Within LAK on r2SCAN geometries, an O atom (bonded to 1 In, 1 Ga and 1 Zn; to 1 In, 1 Ga and 2 Zn without the defect; 2.55 Å from the defect) at an O vacancy (charge 0; the missing O was bonded to 2 In and 1 Ga; nearest metals In at 1.5 Å, In at 2.0 Å, Ga at 2.9 Å, Ga at 3.2 Å and In at 3.2 Å) in low-density amorphous InGaZnO₄ (5.53 g/cm³) (remark: such values missed their lab check; a learned potential made the glass) is found to have a quadrupole coupling C_Q of ¹⁷O of 4.73 MHz.